Computed values

substitutional Y_Hf defect at the (010) 180° domain wall of Pca2_1 HfO2, Pbca-like wall, tetragonal mode reversed, polar layers in registry, charge state -1, defect at (0, 0, 0) in the nonpolar parent cell, one defect per 53 Å² of wall | HSE06 on r²SCAN+rVV10 geometries (remark: not checked against measurements; uncorrected for its images' field, which can attract the wall) | E_b to the domain wall (positive if attractive): 0.044 eV | defect energy offset between the two domains, magnitude: 0.001 eV